Task: estimate the r2SCAN result for B1 C1 Li1 O4 (I-4).
Answer: calculated band gap 8.9 eV

Task: estimate the r2SCAN result for Ba3 Cl3 Cs1 Si1 (Pm-3m).
Answer: volume 37 Å³ per atom

Task: estimate the r2SCAN result for Ca3PtSi5 (P-62m).
Answer: density 4.07 g/cm³, cohesive energy 4.63 eV/atom and states at Fermi level 0.27 per eV per atom

Q: What does r2SCAN give for TmOBr (P4/mmm)?
A: The energy of formation is -2.7 eV per atom.

Q: What does r2SCAN give for Cu3 Ir1 Mn4 O12 (P1)?
A: The density is 6.68 g/cm³, the energy above competing phases is 64 meV/atom and the cohesive energy is 4.74 eV/atom.

Task: estimate the r2SCAN result for Mo1 Pt2 (Immm).
Answer: density 17.81 g/cm³, energy above competing phases -70 meV/atom, cohesive energy 6.05 eV/atom and states at Fermi level 0.60 per eV per atom

Q: What does r2SCAN give for CaOsSi (P4/nmm) (no spin)?
A: The energy of formation is -0.5 eV per atom.

Task: estimate the r2SCAN result for Cu1 F6 Na1 V1 (Pc).
Answer: energy above competing phases 14 meV/atom

Task: estimate the r2SCAN with independent particles and HSE06's gap result for F6 Mg1 Si1 (R-3) (gap: HSE06, wavelength: 157, thickness: 500).
Answer: electronic permittivity by independent particles 1.85

Q: What does r2SCAN give for YFe4Cu2 (P42/mnm)?
A: The volume is 15 Å³ per atom.

Q: What does PBE give for Ba2 Cr1 O4 (P2_1/m)?
A: The net moment is 0.0 μB per atom.

Task: estimate the PBE result for B3 Bi1 Cd4 O10 (Cm).
Answer: density 6.18 g/cm³, energy above competing phases -1 meV/atom and cohesive energy 4.75 eV/atom

Task: estimate the r2SCAN+U+rVV10 result for Cl12 Fe4 K3 (P1).
Answer: volume 25 Å³ per atom

Task: estimate the r2SCAN+rVV10 result for Bi1 Fe1 Ta1 (F-43m) (non-spin-polarized).
Answer: energy of formation 0.2 eV per atom

Task: estimate the PBEsol, harmonic result for Na3VO4·3H2O (R3).
Answer: lowest optical phonon at Γ (negative if imaginary) by PBEsol 118 cm⁻¹, highest phonon at Γ without the LO shift by PBEsol 3103 cm⁻¹, lowest phonon among the waves that double the cell (negative if imaginary) by PBEsol 71 cm⁻¹, top of the phonon spectrum by PBEsol 3125 cm⁻¹, mean phonon frequency by PBEsol 792 cm⁻¹ and ratio of the lowest phonon gap's upper edge to its lower (1 if there is no gap) by PBEsol 1.04

Task: estimate the PBE result for Be1 Si1 U1 (P6_3/mmc).
Answer: largest atomic moment 1.79 μB, magnetisation 0.49 T, size of the spin polarisation at Fermi level 88 % and lead of parallel spins over the best other order 13 meV per magnetic atom